Calculated properties

Task: estimate the r2SCAN+rVV10 result for rhombohedral KTlBa2Br6 (space group R3).
Answer: average volume per atom 41 Å^3/atom

Task: estimate the r2SCAN meta-GGA result for rhombohedral La3Au3Sb2AsH3 (space group R3).
Answer: average volume per atom 20 Å^3/atom

Task: estimate the r2SCAN+SOC result for CaPd2Ag4 (space group I4/mmm).
Answer: E_f -0.2 eV per atom

Q: What does HISS+SOC give for trigonal Te4AsP3Cl4 (space group P3m1)?
A: The computed bandgap energy is 1.7 eV.

Task: estimate the DFT-LDA result for trigonal SrCaNCl (space group P-3m1).
Answer: Debye characteristic temperature from elastic data 401.4 K

Q: What does GGA-PBEsol give for rhombohedral ordered CdS0.2Se0.6Te0.2 (space group R3m) (at 8 GPa)?
A: The average volume per atom is 25 Å^3/atom.

Task: estimate the r2SCAN+D3(BJ)-ATM result for AlGaSi2O6 (space group P31m).
Answer: average electron effective mass 1.10 m_0

Q: What does DFT-LDA give for hexagonal ordered ZrPtGa0.5Al0.5 (space group P-6m2)?
A: The computed bandgap energy is 0.0 eV.

Task: estimate the GGA-PBEsol result for tetragonal Hf5Cd (space group P4/mmm).
Answer: B_0 105 GPa

Task: estimate the PBEsol+DMFT result for tetragonal Zr3V2Zn (space group P4/mmm) (remark: not the ground state).
Answer: largest screened d-shell local moment in the paramagnetic phase 1.830 Bohr magnetons and largest instantaneous d-shell moment m_inst 2.506 Bohr magnetons

Task: estimate the GGA-PBEsol result for tetragonal Hf3Ru2Fe (space group P4/mmm).
Answer: elastic stiffness coefficient c13 116.4 GPa, elastic stiffness coefficient c33 383.1 GPa, elastic stiffness coefficient c44 74.33 GPa, largest local spin magnetic moment μ_spin 0.324 Bohr magnetons, Poisson's ratio (Hill) 0.299 and polycrystalline longitudinal elastic wave velocity v_l 4.904 km s⁻¹

Task: estimate the r2SCAN meta-GGA result for B4P2AsSb (space group P-4m2) (-4.5% uniaxial strain along [001], other dimensions held).
Answer: mean nearest-neighbour distance 2.006 Å, shortest bond length from B to its first coordination sphere 1.967 Å and longest B–neighbour distance in the first coordination sphere 2.170 Å

Q: What does SCAN+rVV10 give for tetragonal NiCuGa2 (space group I-4m2)?
A: The average volume per atom is 12 Å^3/atom.

Q: What does DSH give for triclinic AuInTe2 (space group P1) (under biaxial strain of +0.8% in the (001) plane)?
A: The computed bandgap energy is 1.6 eV.

Q: What does GGA-PBEsol give for rhombohedral ordered Ga0.5Al0.5BN2 (space group R3m)?
A: The average electron effective mass is 0.41 m_0.

Task: estimate the r2SCAN meta-GGA result for CoGaF6 (space group R-3) (remark: doubtful: two programs disagree under PBEsol).
Answer: electronic density of states near the Fermi level (within about 0.2 eV) 0.653 states/eV per atom